Computed values

tetragonal AlN3Sc2 in I4/mmm, no. 139, (001) surface, slab thickness = 13.1 Å by LDA (remark: doubtful: it includes the strain energy of another functional's geometry) → surface energy 1.25 J/m2
Hf2TiC3 in Immm, (001) surface, 4.8 Å film by PET-OMat-S (machine-learned potential) → surface energy 3.39 J/m2
IrPtSi2 in Pmn21, (100) surface, 7.1 Å film by PET-OMat-S (machine-learned potential) → surface energy 1.77 J/m2
B2 YRh in Pm-3m, (110) surface, 19.1 Å film by rev-vdW-DF2 (remark: doubtful: it includes the strain energy of another functional's geometry) → surface energy 1.50 J/m2
m-hafnium dioxide, (010) surface, slab thickness = 10.3 Å by r²SCAN → surface energy 2.90 J/m2
orthorhombic MoW in Imma, no. 74, (010) surface, slab thickness = 8.9 Å by GGA-PBE (remark: doubtful: it includes the strain energy of another functional's geometry) → surface energy 3.05 J/m2
α-GeTe in R3m, (11-20) surface, 4.2 Å film by GGA-PBE → surface energy 0.17 J/m2
Pd2GeSi in Pmn21, (100) surface, 3.5 Å film by GGA-PBE (remark: doubtful: it includes the strain energy of another functional's geometry) → surface energy 1.20 J/m2
Mo in Im-3m, (110) surface, 8.9 Å film by PBE+rVV10L (remark: doubtful: it includes the strain energy of another functional's geometry) → surface energy 3.22 J/m2 [experimental value: Mo (bcc, Im-3m): mean surface energy = 2.2 J/m²]
orthorhombic N3Ti2Zr in Immm, no. 71, (001) surface, slab thickness = 9.3 Å by PET-OMat-S (machine-learned potential) → surface energy 2.75 J/m2
CdHgSTe in R3m, (11-20) surface, 8.7 Å film by LDA (remark: doubtful: it includes the strain energy of another functional's geometry) → surface energy 0.32 J/m2
δ-Al3Ni2 in P-3m1, (0001) surface, 14.7 Å film by PET-OMat-S (machine-learned potential) → surface energy 1.67 J/m2